DFT results

We ran r2SCAN on orthorhombic Rb2Mn2CrS4 in #46 and found that its E_f is -1.2 eV atom⁻¹.

When NdTaON2 perovskite is calculated with PBE, the E_f is -1.9 eV atom⁻¹.

When rhombohedral Li7N2F in #160 is calculated with PBEsol, the E_f is -0.9 eV atom⁻¹.

When cubic LaAg3Fe4O12 in #204 is calculated with r2SCAN, the E_f is -1.4 eV atom⁻¹.